| Compound | Method | Conduction band offset Ec(second layer) − Ec(first layer) [eV] | Valence band offset Ev(first layer) − Ev(second layer) [eV] | Calculated band gap of the first layer [eV] | Calculated band gap of the second layer [eV] |
|---|---|---|---|---|---|
| Al0.75Ga0.25As0.625Sb0.375/In0.125Ga0.875As0.625Sb0.375, (001) orientation, at the in-plane lattice constant of InP | HSE06 + spin-orbit coupling | -0.585 | -0.347 | 1.53 | 0.596 |